First-principles data

At the DFT-PBEsol level, hexagonal La2Ni3Ge [P-6m2, #187] (ε_biax = +1% in the (0001) plane) shows a D(E) averaged from about 0.2 eV below to about 0.2 eV above EF of 0.677 states/eV per atom, a strain energy of 2.068 meV atom⁻¹ and an average in-plane stress (tensile positive) of 1.680 GPa.
According to DFT-PBEsol, tetragonal BaZn2Ge2 [I4/mmm, #139] has a D(E) averaged from about 0.2 eV below to about 0.2 eV above EF of 0.203 states/eV per atom, a ħω_p (directional average) of 3.453 eV, a ħω_p,ab of 3.738 eV, a Drude plasma frequency for light polarized along c of 2.797 eV, a product of resistivity and electron mean free path, averaged over directions of 32.63 10⁻¹⁶ Ω m² and a bulk resistivity × MFP, basal plane of 28.92 10⁻¹⁶ Ω m².
At the r²SCAN+D3(BJ)-ATM level, tetragonal CaAg3Ge [P4mm, #99] shows a D(E) averaged from about 0.2 eV below to about 0.2 eV above EF of 0.446 states/eV per atom, a ħω_p (directional average) of 5.048 eV, a ħω_p,ab of 5.048 eV, a Drude plasma frequency for light polarized along c of 5.050 eV, a product of resistivity and electron mean free path, averaged over directions of 14.35 10⁻¹⁶ Ω m² and a bulk resistivity × MFP, basal plane of 14.15 10⁻¹⁶ Ω m².
According to DFT (LDA), monoclinic La4NAsSb2 [P2/m, #10] has a D(E) averaged from about 0.2 eV below to about 0.2 eV above EF of 0.281 states/eV per atom.
At the DFT-PBEsol level, PbTe3 [P4/mmm] (on the lattice of SnTe3) (remark: doubtful: the k-mesh, or the interpolation on it, may be too coarse) shows a D(E) averaged from about 0.2 eV below to about 0.2 eV above EF of 0.423 states/eV per atom and a Fermi velocity averaged over the Fermi surface of 10.92 10⁵ m/s.
At the vdW-DF2 level, Ta3CN2 [Amm2] shows a D(E) averaged from about 0.2 eV below to about 0.2 eV above EF of 0.236 states/eV per atom.
According to DFT-HSE06, hexagonal titanium ditelluride [P63/mmc, #194] has a D(E) averaged from about 0.2 eV below to about 0.2 eV above EF of 0.233 states/eV per atom.
According to WC, cubic MgHfIrAl [F-43m, #216] has a D(E) averaged from about 0.2 eV below to about 0.2 eV above EF of 0.227 states/eV per atom and a Fermi velocity averaged over the Fermi surface of 3.177 10⁵ m/s.
According to WC, B2 nickel monoaluminide ([110] axis strained uniaxially by -2%) has a D(E) averaged from about 0.2 eV below to about 0.2 eV above EF of 0.412 states/eV per atom and a Fermi velocity averaged over the Fermi surface of 7.007 10⁵ m/s.
According to DFT-HSE06, Nb4N5 [I4/m] has a D(E) averaged from about 0.2 eV below to about 0.2 eV above EF of 0.153 states/eV per atom.
According to r²SCAN+rVV10, orthorhombic Y2PdSi [Amm2, #38] has a D(E) averaged from about 0.2 eV below to about 0.2 eV above EF of 0.491 states/eV per atom and a Fermi velocity averaged over the Fermi surface of 3.422 10⁵ m/s.
At the DFT-r2SCAN level, LaYRu2Co2B4 [C222] shows a D(E) averaged from about 0.2 eV below to about 0.2 eV above EF of 0.250 states/eV per atom.
According to optB88-vdW, cubic ZnSn2 [Fm-3m, #225] (remark: doubtful: the k-mesh, or the interpolation on it, may be too coarse) has a D(E) averaged from about 0.2 eV below to about 0.2 eV above EF of 0.208 states/eV per atom and a Fermi velocity averaged over the Fermi surface of 6.181 10⁵ m/s.
At the MS1 level, hexagonal molybdenum phosphide [P63/mmc, #194] shows a D(E) averaged from about 0.2 eV below to about 0.2 eV above EF of 0.415 states/eV per atom, a Fermi velocity averaged over the Fermi surface of 6.063 10⁵ m/s and a ΔE relative to the WC-type structure of 54.05 meV atom⁻¹.
At the DFT-r2SCAN level, hexagonal Ta4Pt3 [P6/mmm, #191] shows a D(E) averaged from about 0.2 eV below to about 0.2 eV above EF of 0.540 states/eV per atom.
According to DFT (LDA), tetragonal Ti2Ir [I4/mmm, #139] has a D(E) averaged from about 0.2 eV below to about 0.2 eV above EF of 0.427 states/eV per atom and a Fermi velocity averaged over the Fermi surface of 4.532 10⁵ m/s.